Calculated properties

With r2SCANh, we obtain for BaCoRuH6 (space group Cc) a calculated minimum direct band gap of 2.13 eV, a density of 5.06 g cm⁻³ and a formation energy with respect to competing phases of 43 meV atom⁻¹.
With HSE06, we obtain for Th2HfZr3Se6S6 (space group Pm) a calculated minimum direct band gap of 1.02 eV and a calculated Eg (with SOC) of 0.95 eV.
Calculations on ZnGa2SiN4 (space group Cmc2_1) with r2SCAN yield a calculated minimum direct band gap of 2.82 eV.
With HSE06, we obtain for Rb2LiSc3S6 (space group P-3m1) a calculated minimum direct band gap of 3.65 eV.